## melt-quenched amorphous zinc tin tungsten oxide (Sn/(Zn+Sn+W) = 0.33, W/(Zn+Sn+W) = 0.2)
r²SCAN with HSE06's shift results
remark: a learned potential made the glass
calculated optical band gap (Tauc): 3.26 eV
n (λ = 633 nm): 2.029

## melt-quenched amorphous HfSiON (18.1 at.% Hf, 16.1 at.% Si, 60.5 at.% O and 5.3 at.% N)
r²SCAN with HSE06's shift results
remark: a learned potential made the glass
calculated optical band gap (Tauc): 5.01 eV
n (λ = 633 nm): 1.828

## melt-quenched amorphous tantalum zirconium titanium oxide (Zr/(Ta+Zr+Ti) = 0.43, Ti/(Ta+Zr+Ti) = 0.14)
r²SCAN with HSE06's shift results
remark: a learned potential made the glass
calculated optical band gap (Tauc): 4.39 eV
n (λ = 633 nm): 2.174

## melt-quenched amorphous SiCaON (23 at.% Si, 17.4 at.% Ca, 51.8 at.% O and 7.7 at.% N)
r²SCAN with HSE06's shift results
remark: a learned potential made the glass
calculated optical band gap (Tauc): 5.69 eV
n (λ = 633 nm): 1.681

## melt-quenched amorphous tantalum germanium oxide (Ge/(Ta+Ge) = 0.08)
r²SCAN with HSE06's shift results
remark: a learned potential made the glass
calculated optical band gap (Tauc): 4.66 eV
n (λ = 633 nm): 2.086

## melt-quenched amorphous tantalum titanium zirconium oxide (Ti/(Ta+Ti+Zr) = 0.25, Zr/(Ta+Ti+Zr) = 0.19)
r²SCAN with HSE06's shift results
remark: a learned potential made the glass
calculated optical band gap (Tauc): 4.39 eV
n (λ = 633 nm): 2.190

## melt-quenched amorphous aluminum zirconium oxide (Zr/(Al+Zr) = 0.19)
r²SCAN with HSE06's shift results
remark: a learned potential made the glass
calculated optical band gap (Tauc): 5.56 eV
n (λ = 633 nm): 1.809

## amorphous Zr33Ti30Hf23Al14 oxide
r²SCAN with HSE06's shift results
remark: a learned potential made the glass
calculated optical band gap (Tauc): 4.38 eV
n (λ = 633 nm): 2.164

## amorphous Sn62Si26Zn12 oxide
r²SCAN with HSE06's shift results
remark: a learned potential made the glass
calculated optical band gap (Tauc): 2.78 eV
n (λ = 633 nm): 1.905

## amorphous Ta65Al27Ti8 oxide
r²SCAN with HSE06's shift results
remark: a learned potential made the glass
calculated optical band gap (Tauc): 4.64 eV
n (λ = 633 nm): 2.030

## melt-quenched amorphous niobium tantalum lanthanum oxide (Ta/(Nb+Ta+La) = 0.29, La/(Nb+Ta+La) = 0.15)
r²SCAN with HSE06's shift results
remark: a learned potential made the glass
calculated optical band gap (Tauc): 4.35 eV
n (λ = 633 nm): 2.094

## melt-quenched amorphous hafnium aluminum lanthanum oxide (Al/(Hf+Al+La) = 0.33, La/(Hf+Al+La) = 0.28)
r²SCAN with HSE06's shift results
remark: a learned potential made the glass
calculated optical band gap (Tauc): 5.72 eV
n (λ = 633 nm): 1.954